Task: estimate the r²SCAN ΔSCF on r²SCAN+rVV10 geometries result for a surface O atom (bonded to H and Si, and to Hf of the adsorbate; level with the adsorbate-free surface's top heavy atom) beside the adsorbed product of the step O-Hf(NEtMe)3* + H → O-Hf(NEtMe)2(NMeCHMe)* + H2 (earlier: Hf(NEtMe)4 binds at O-H and loses NEtMe as HNEtMe) on (101) face of alpha-cristobalite SiO2 carrying 4.9 hydroxyls per square nanometre as single silanols (surface coverage 0.61 nm⁻²) (remark: its lab check passed, but had no case like this; the product may have lower forms).
Answer: initial-state part of the O 1s shift (relative to the substrate's own line) 0.90 eV